1. amorphous InGaZnO4 cooled from the melt at 3 K/ps, O atom (bonded to 2 Ga and 1 Zn; 3.47 Å from the defect) at an O vacancy holding two H (charge +2; as one H on metal and a hydroxyl; the missing O was bonded to 2 In and 2 Zn; nearest metals In at 2.1 Å, In at 2.1 Å, Zn at 2.2 Å, Zn at 2.5 Å and Ga at 3.4 Å): r2SCAN meta-GGA (remark: not checked against measurements; a learned potential made the glass; without the cell's charged background, about 0.2 eV higher per unit of positive charge; with the core hole its sign may differ) initial-state O 1s binding-energy shift (relative to its element's mean in the defect-free film) 0.58 eV, initial-state O 1s binding-energy shift (relative to the same atom without the defect) 0.48 eV
2. non-crystalline In–Ga–Zn oxide with [In]:[Ga]:[Zn] = 3:1:2, O atom (bonded to 3 In and 1 Zn; 2.50 Å from the defect) at an O vacancy holding two H (charge +2; as one H on metal and a hydroxyl; the missing O was bonded to 1 In and 2 Zn; nearest metals Zn at 1.9 Å, Zn at 2.0 Å, In at 2.1 Å, In at 3.3 Å and Ga at 3.4 Å): r2SCAN meta-GGA (remark: such values missed their lab check; a learned potential made the glass) quadrupole coupling C_Q of ¹⁷O 2.83 MHz, field-gradient asymmetry η 0.28
3. CaTiO3 (perovskite, 8 f.u. cell, 6 Nd in place of Ca, 6 Al in place of Ti), one quasi-random cell, stress-free, space group Pm, pseudocubic axes a ≤ b ≤ c: PBEsol on r2SCAN+rVV10 geometries (remark: not checked against measurements) mean Born effective charge of O along a -2.51 e, mean Born effective charge of O along b -2.52 e, mean Born effective charge of O along c -2.51 e
4. cubic Ag (space group Fm-3m), substitutional Zn (Ag site) at the 1/2⟨110⟩ dislocation of edge character, Burgers vector 1/2⟨110⟩, line along ⟨112⟩, glide plane (111), one defect per 9.9 Å of line: DFT (PBEsol) distance from Zn to its nearest atom (in the bulk) 2.84 Å, Löwdin charge of Zn (in the bulk) 0.74 e